First-principles data

a free-standing (100) film of 6 cation layers cut from non-polar orthorhombic (Pbcn) HfO2, indexed on a 4.9 × 5.7 × 5.2 Å cell, at -3% biaxial strain, bare by HSE06 on r2SCAN+rVV10 geometries (remark: this method missed its lab check; it may have no barrier to the lower form; only metastable; the k-mesh can miss a band edge) -> ionisation energy (from the bulk band edge, face with the higher vacuum level) 9.05 eV, ionisation energy (from the bulk band edge, face with the lower vacuum level) 8.81 eV
free-standing (100) slab of tetragonal (P42/nmc) Hf0.5Zr0.5O2 with 7 cation layers, indices in the a, b, c = 3.6, 3.6, 5.2 Å setting, Hf/Zr alternating plane by plane, adsorbate-free by r2SCAN+rVV10 (remark: the same calculation in HSE06 missed its lab check; it may have no barrier to the lower form; only metastable; the k-mesh can miss a band edge) -> ionisation energy (from the bulk band edge, mean of both faces) 7.12 eV
isolated slab with 6 metal-atom layers built from bulk P21/c ZrO2 in the (-111) orientation, bare, doped with 1 N for O and 1 F for O per 44 Å² cell, dopants in the second cation layer by r2SCAN+rVV10 (remark: not checked against measurements; the k-mesh can miss a band edge) -> ionisation energy (face near the dopants) 6.93 eV, ionisation energy (far face) 6.85 eV, electron affinity (face near the dopants) 3.03 eV, electron affinity (far face) 2.94 eV, theoretical band gap (counting any surface states) 3.9 eV